Calculated properties

amorphous InGaZnO4 of low density (5.53 g/cm³), O atom (neighbours Ga at 1.80 Å (which has 4 O), Ga at 1.90 Å (4 O), Zn at 2.01 Å (5 O); 3.42 Å from the defect) at an O vacancy holding two H (charge 0; as two H on metals; the missing O was bonded to 4 In; nearest metals In at 2.1 Å, In at 2.3 Å, In at 2.3 Å, In at 2.5 Å and Zn at 3.5 Å) by LAK on r2SCAN geometries (remark: such values missed their lab check; a learned potential made the glass; the structure isn't a minimum in HSE06) -> ¹⁷O QCC (C_Q) 4.83 MHz, asymmetry parameter of the nuclear quadrupole interaction 0.69